Calculated properties

Q: What does r²SCAN+U give for Bi1 Cr7 Nd8 O24 in P-1, triclinic (remark: 4f moments left out)?
A: The magnetic moment is 0.07 Bohr magnetons per atom.

Q: What does DFT-PBEsol give for C1 Mg1 Ni3 in Pm-3m, cubic?
A: The magnetic moment is 0.00 Bohr magnetons per atom.

Q: What does DFT (r2SCAN) give for Rh1 Ru1 in Pmma, orthorhombic?
A: The magnetic moment is 0.00 Bohr magnetons per atom.

Task: estimate the DFT (r2SCAN) result for GdCo4B4 in P42/nmc.
Answer: magnetic moment 1.07 Bohr magnetons per atom

Task: estimate the r²SCAN+rVV10 result for Cu1 Nb4 Se8 in P63/mmc, hexagonal.
Answer: magnetic moment 0.00 Bohr magnetons per atom

Task: estimate the vdW-DF3-opt2 result for 1T-tantalum carbosulfide.
Answer: magnetic moment 0.00 Bohr magnetons per atom

Q: What does DFT (r2SCAN) give for As2 Ba1 Ni3 in C2/m, monoclinic?
A: The magnetic moment is 0.00 Bohr magnetons per atom.

Q: What does DFT (r2SCAN) give for Hf5 N5 Zr1 in C2/m, monoclinic?
A: The magnetic moment is 0.00 Bohr magnetons per atom.

Task: estimate the HSE06+D3 result for Ge5Te4Se in I4/mmm.
Answer: magnetic moment 0.00 Bohr magnetons per atom

Task: estimate the hybrid DFT (HSE06) result for CaY2S4 in Pnma.
Answer: magnetic moment 0.00 Bohr magnetons per atom

Task: estimate the DFT-PBEsol result for Co2AsTe2 in P63/mmc.
Answer: magnetic moment 0.00 Bohr magnetons per atom

Q: What does r²SCANh give for Bi7Ga16NbS32 in I4 (remark: the magnetic order is undecided)?
A: The magnetic moment is 0.04 Bohr magnetons per atom.